DFT results

Crystal	Symmetry	System	Method	Remark	Result
Fe2Ni	Fd-3m, no. 227	-	DFT (PBEsol)	doubtful	density of states within about 0.2 eV of the Fermi energy 0.856 states/eV per atom
Hg3Sn2Se4Te	R3m	-	r2SCAN+rVV10	doubtful	density of states within about 0.2 eV of the Fermi energy 0.331 states/eV per atom
ZrRhPdAu	Pmmm, no. 47	-1.6% strain applied along the [010] axis	DFT-LDA	-	density of states within about 0.2 eV of the Fermi energy 0.186 states/eV per atom; average Fermi velocity 3.629 10⁵ m/s
TaWNb2C4	P3m1, no. 156	-	HSE06 hybrid DFT	-	density of states within about 0.2 eV of the Fermi energy 0.492 states/eV per atom
B2 CoGa	Pm-3m, no. 221	at 9 GPa	DFT (PBEsol)	-	density of states within about 0.2 eV of the Fermi energy 0.664 states/eV per atom; average Fermi velocity 2.773 10⁵ m/s; modulus of rigidity (Hill average) 88.31 GPa; Young's modulus (Voigt–Reuss–Hill average) 236.3 GPa; elastic stiffness constant C11 299.1 GPa; elastic stiffness constant C12 215.6 GPa
LuNi4Sn	F-43m, no. 216	-	HSE12s	-	density of states within about 0.2 eV of the Fermi energy 0.478 states/eV per atom
InB3PSb3	Pmm2, no. 25	-	DFT (PBEsol)	-	density of states within about 0.2 eV of the Fermi energy 0.277 states/eV per atom
Hf4Co	I4/m, no. 87	at 6 GPa	r2SCAN meta-GGA	-	density of states within about 0.2 eV of the Fermi energy 0.933 states/eV per atom
YRh2PtB	P4/mmm	on the lattice of LaRh2PtB	OFR2	-	density of states within about 0.2 eV of the Fermi energy 0.069 states/eV per atom
NbFeCoSi	F-43m, no. 216	-	BEEF-vdW	-	density of states within about 0.2 eV of the Fermi energy 0.293 states/eV per atom; average Fermi velocity 2.457 10⁵ m/s; electron spin polarization in an energy window around E_F 90.78 %; modulus of rigidity (Hill average) 77.14 GPa; Young's modulus (Voigt–Reuss–Hill average) 206.9 GPa; elastic stiffness constant C11 290.0 GPa
Ni5Tl	Cmmm	-	r2SCAN meta-GGA	-	density of states within about 0.2 eV of the Fermi energy 1.060 states/eV per atom; electron spin polarization in an energy window around E_F -67.66 %; largest single-site spin moment (m_max) 0.654 μ_B
ZrTiAg	P4/mmm, no. 123	-	r2SCAN meta-GGA	-	density of states within about 0.2 eV of the Fermi energy 0.565 states/eV per atom; Drude plasma energy ħω_p averaged over directions 3.207 eV; ω_p (basal plane) 3.078 eV; ħω_p,c 3.451 eV; mean ρ_0 × λ over crystal directions 18.97 10⁻¹⁶ Ω m²; in-plane ρλ product 20.29 10⁻¹⁶ Ω m²